| formula | space group | method | result |
|---|---|---|---|
| NaCa2ScTe4 | P2/m | r2SCAN+rVV10 shifted to the HSE06 gap | long-wavelength refractive index 2.69; electronic part of the relative permittivity (ε_el) 7.21; refractive index n (λ = 589 nm) 3.13; birefringence Δn at long wavelengths 0.148; refractive-index anisotropy at 589 nm 0.413; direct optical absorption onset E_onset at 1 μm⁻¹ 2.22 eV |
| triclinic C17H10AgF5N4O2 | P-1 | r2SCAN+rVV10 shifted to the HSE06 gap | long-wavelength refractive index 1.81; electronic part of the relative permittivity (ε_el) 3.27; refractive index n (λ = 589 nm) 1.89; birefringence Δn at long wavelengths 0.422; refractive-index anisotropy at 589 nm 0.507; Abbe number 12 |
| rhombohedral Cs4KLiFe2F12 | R-3m | r2SCAN+U shifted to the HSE06 gap | long-wavelength refractive index 1.51; electronic part of the relative permittivity (ε_el) 2.28; refractive index n (λ = 589 nm) 1.52; birefringence Δn at long wavelengths 0.003; refractive-index anisotropy at 589 nm 0.003; Abbe number 64 |
| monoclinic NaBa4B10O18ClF2 | P2_1/c | r2SCAN shifted to the HSE06 gap | long-wavelength refractive index 1.64; electronic part of the relative permittivity (ε_el) 2.70; refractive index n (λ = 589 nm) 1.65; birefringence Δn at long wavelengths 0.014; refractive-index anisotropy at 589 nm 0.014; Abbe number 73 |
| monoclinic Ca4Nb2O9 | P2_1/c | r2SCAN shifted to the HSE06 gap | long-wavelength refractive index 2.03; electronic part of the relative permittivity (ε_el) 4.12; refractive index n (λ = 589 nm) 2.08; birefringence Δn at long wavelengths 0.045; refractive-index anisotropy at 589 nm 0.049; Abbe number 30 |
| hexagonal CsRb2As | P6_3/mmc | r2SCAN+rVV10 shifted to the HSE06 gap | long-wavelength refractive index 2.68; electronic part of the relative permittivity (ε_el) 7.19; refractive index n (λ = 589 nm) 2.56; birefringence Δn at long wavelengths 0.276; refractive-index anisotropy at 589 nm 0.622; direct optical absorption onset E_onset at 1 μm⁻¹ 0.54 eV |
| triclinic La5C2I9 | P-1 | r2SCAN+rVV10 shifted to the HSE06 gap | long-wavelength refractive index 2.40; electronic part of the relative permittivity (ε_el) 5.75; refractive index n (λ = 589 nm) 2.80; birefringence Δn at long wavelengths 0.192; refractive-index anisotropy at 589 nm 0.553; direct optical absorption onset E_onset at 1 μm⁻¹ 2.09 eV |
| monoclinic Sr2CdO2Cl2 | C2/m | r2SCAN shifted to the HSE06 gap | long-wavelength refractive index 1.80; electronic part of the relative permittivity (ε_el) 3.24; refractive index n (λ = 589 nm) 1.83; birefringence Δn at long wavelengths 0.022; refractive-index anisotropy at 589 nm 0.026; Abbe number 38 |
| Rb2AuBrF8 | Immm | r2SCAN shifted to the HSE06 gap | long-wavelength refractive index 1.63; electronic part of the relative permittivity (ε_el) 2.66; refractive index n (λ = 589 nm) 1.65; birefringence Δn at long wavelengths 0.281; refractive-index anisotropy at 589 nm 0.303; Abbe number 40 |
| trigonal RbLiUBr6 | P-31c | r2SCAN+U shifted to the HSE06 gap | long-wavelength refractive index 1.72; electronic part of the relative permittivity (ε_el) 2.95; refractive index n (λ = 589 nm) 1.76; birefringence Δn at long wavelengths 0.016; refractive-index anisotropy at 589 nm 0.021; Abbe number 25 |
| tetragonal Na2TlSbS4 | P-42_1c | r2SCAN+rVV10 shifted to the HSE06 gap | long-wavelength refractive index 2.38; electronic part of the relative permittivity (ε_el) 5.66; refractive index n (λ = 589 nm) 2.56; birefringence Δn at long wavelengths 0.061; refractive-index anisotropy at 589 nm 0.078; Abbe number 8.9 |
| monoclinic BaScBSe4 | P2_1/m | r2SCAN shifted to the HSE06 gap | long-wavelength refractive index 2.58; electronic part of the relative permittivity (ε_el) 6.66; refractive index n (λ = 589 nm) 2.84; birefringence Δn at long wavelengths 0.106; refractive-index anisotropy at 589 nm 0.201; direct optical absorption onset E_onset at 1 μm⁻¹ 2.30 eV |
| monoclinic K3LiNp2Te6 | C2/m | r2SCAN+rVV10 shifted to the HSE06 gap | long-wavelength refractive index 2.55; electronic part of the relative permittivity (ε_el) 6.50; refractive index n (λ = 589 nm) 3.02; birefringence Δn at long wavelengths 0.261; refractive-index anisotropy at 589 nm 0.567; direct optical absorption onset E_onset at 1 μm⁻¹ 1.71 eV |
| trigonal Cs3KOs2O8 | P-3m1 | r2SCAN shifted to the HSE06 gap | long-wavelength refractive index 1.82; electronic part of the relative permittivity (ε_el) 3.31; refractive index n (λ = 589 nm) 1.89; birefringence Δn at long wavelengths 0.056; refractive-index anisotropy at 589 nm 0.057; direct optical absorption onset E_onset at 1 μm⁻¹ 2.55 eV |
| orthorhombic KYMgSe3 | Cmcm | r2SCAN+rVV10 shifted to the HSE06 gap | long-wavelength refractive index 2.21; electronic part of the relative permittivity (ε_el) 4.90; refractive index n (λ = 589 nm) 2.33; birefringence Δn at long wavelengths 0.101; refractive-index anisotropy at 589 nm 0.133; Abbe number 13 |
| C17H11Cl2N3Zn | P-1 | r2SCAN+rVV10 shifted to the HSE06 gap | long-wavelength refractive index 1.99; electronic part of the relative permittivity (ε_el) 3.96; refractive index n (λ = 589 nm) 2.18; birefringence Δn at long wavelengths 0.757; refractive-index anisotropy at 589 nm 1.049; direct optical absorption onset E_onset at 1 μm⁻¹ 2.36 eV |